Simulation summary

formula & symmetry & system & theory & remark & WF [eV] & measured \\
\hline
rock-salt ZrN & Fm-3m & (001) surface, 6.9 Å film & RPBE & - & 1.91 & ZrN (Fm-3m): work function 3.9 eV \\
Mn$_3$Sn & P6$_3$/mmc & (0001)-oriented surface, 6.4 Å film & r²SCAN+rVV10 & doubtful & 4.41 & - \\
Ti$_3$CN$_2$ & Immm & (001)-oriented surface, 18.0 Å film & GGA-PBEsol & - & 3.00 & - \\
molybdenum ditelluride (MoTe$_2$) & - & Mo$_{Te}^{×}$ (site 1 of 2) in a sheet, 36-atom cell & GGA-PBE & doubtful & 4.36 & - \\